{"formula": "an extra Cr atom in hydrogenated amorphous silicon nitride (SiN:H) with 20% H", "case": "charge +1, mean over cells' lowest sites", "xc": "DFT (r2SCAN)", "remark": "this method missed its lab check; the glass is a bond-switching model; the guest binds to a flaw of the glass in some cells", "minimum interatomic distance to Cr [Å]": 1.75}
{"formula": "amorphous InGaZnO4 with one added Cr atom", "case": "charge +4 e, most stable site in each amorphous cell, cell-averaged", "xc": "DFT (r2SCAN)", "remark": "this method missed its lab check; a learned potential made the glass", "minimum interatomic distance to Cr [Å]": 1.77}